Computed values

crystal	system	theory	remark	result
a-In–Ga–Zn–O with cation ratio In:Ga:Zn = 10:1:1	In atom (bonded to 6 O at 2.01 to 2.56 Å), pristine, quenched model 7	HSE06 on r2SCAN geometries	such values missed their lab check, which had only other elements; a learned potential made the glass	quadrupole coupling C_Q of ¹¹⁵In -357 MHz
amorphous ternary oxide containing indium and gallium in a mole ratio of 2 to 1	In atom (bonded to 6 O at 2.08 to 2.41 Å), pristine, quenched model 7	r2SCAN	such values missed their lab check, which had only other elements; a learned potential made the glass	quadrupole coupling C_Q of ¹¹⁵In -224 MHz; field-gradient asymmetry η 0.53
amorphous In-Ga-Zn oxide (In:Ga:Zn = 4:1:1)	In atom (bonded to 6 O; 3.59 Å from the defect) at an O vacancy (charge 0; the missing O was bonded to 3 In and 1 Zn; nearest metals In at 1.9 Å, In at 2.2 Å, Zn at 2.5 Å, In at 2.6 Å and Ga at 3.2 Å)	LAK on r2SCAN geometries	such values missed their lab check, which had only other elements; a learned potential made the glass	quadrupole coupling C_Q of ¹¹⁵In 248 MHz
amorphous In-Zn oxide (In:Zn = 2:1)	In atom (bonded to 5 O; 3.40 Å from the defect) at interstitial H (charge +1; as a hydroxyl; nearest metals In at 2.7 Å, In at 2.8 Å, Zn at 2.8 Å, In at 2.9 Å and In at 3.1 Å)	HSE06 on r2SCAN geometries	such values missed their lab check, which had only other elements; a learned potential made the glass	quadrupole coupling C_Q of ¹¹⁵In 293 MHz
a-In–Ga–Zn–O with cation ratio In:Ga:Zn = 3:2:1	In atom (bonded to 5 O; 3.02 Å from the defect) at interstitial H (charge +1; as a hydroxyl; nearest metals Ga at 2.2 Å, Ga at 2.4 Å, Zn at 2.5 Å, In at 3.0 Å and In at 3.0 Å)	HSE06 on r2SCAN geometries	such values missed their lab check, which had only other elements; a learned potential made the glass	quadrupole coupling C_Q of ¹¹⁵In 250 MHz
a-In–Ga–Zn–O with cation ratio In:Ga:Zn = 2:3:1	In atom (bonded to 5 O; 2.59 Å from the defect) at an O vacancy holding two H (charge 0; as two H on metals; the missing O was bonded to 2 In and 2 Ga; nearest metals Ga at 2.2 Å, In at 2.3 Å, In at 2.4 Å, Ga at 2.5 Å and In at 3.4 Å)	HSE06 on r2SCAN geometries	such values missed their lab check, which had only other elements; a learned potential made the glass	quadrupole coupling C_Q of ¹¹⁵In 319 MHz
amorphous ternary oxide containing indium and gallium in a mole ratio of 3 to 1	In atom (bonded to 4 O; 3.60 Å from the defect) at an O vacancy holding one H (charge -1; as H on metal; the missing O was bonded to 3 In and 1 Ga; nearest metals In at 2.1 Å, In at 2.2 Å, Ga at 2.5 Å, In at 2.7 Å and In at 3.6 Å)	r2SCAN	such values missed their lab check, which had only other elements; a learned potential made the glass; it may ionize in a larger cell; metals trap two of the electrons, and in HSE06 such forms are almost never as stable as charge +1	quadrupole coupling C_Q of ¹¹⁵In 227 MHz; field-gradient asymmetry η 0.48
a-In–Ga–Zn–O with cation ratio In:Ga:Zn = 3:1:1	In atom (with a share of the trapped electrons; neighbours O at 2.08, 2.26 and 2.45 Å; H at 2.03 Å; nearest metal Ga at 2.71 Å; 1.5 Å from the defect) at an O vacancy with one H 2.7 Å away (charge -1; as H on metal; the missing O was bonded to 2 In and 1 Ga; the metals nearest to the vacant site are In at 1.5 Å, Ga at 1.7 Å, In at 2.9 Å, Zn at 3.2 Å and In at 3.3 Å)	r2SCAN	such values missed their lab check, which had only other elements; a learned potential made the glass; metals trap two of the electrons, and in HSE06 such forms are almost never as stable as charge +1; includes a lasting rearrangement of the glass	quadrupole coupling C_Q of ¹¹⁵In -505 MHz; field-gradient asymmetry η 0.44
amorphous In-Zn oxide (In:Zn = 5:1)	In atom (bonded to 5 O at 2.08 to 2.21 Å), defect-free, quenched sample 6	HSE06 on r2SCAN geometries	such values missed their lab check, which had only other elements; a learned potential made the glass	quadrupole coupling C_Q of ¹¹⁵In 227 MHz
amorphous In2O3	In atom (bonded to 6 O at 2.08 to 2.27 Å), defect-free, quenched sample 5	HSE06 on r2SCAN geometries	such values missed their lab check, which had only other elements; a learned potential made the glass	quadrupole coupling C_Q of ¹¹⁵In -198 MHz
a-In–Ga–Zn–O with cation ratio In:Ga:Zn = 5:1:6	In atom (bonded to 3 O; to 4 O without the defect; 1.88 Å from the defect) at an O vacancy holding one H (charge -1; as H on metal; the missing O was bonded to 2 In and 2 Zn; nearest metals Zn at 1.8 Å, In at 1.9 Å, In at 1.9 Å, Zn at 2.5 Å and Zn at 3.1 Å)	HSE06 on r2SCAN geometries	such values missed their lab check, which had only other elements; a learned potential made the glass; the structure isn't a minimum in HSE06; metals trap two of the electrons, and in HSE06 such forms are almost never as stable as charge +1; the sign means little, as η is near 1	quadrupole coupling C_Q of ¹¹⁵In -64 MHz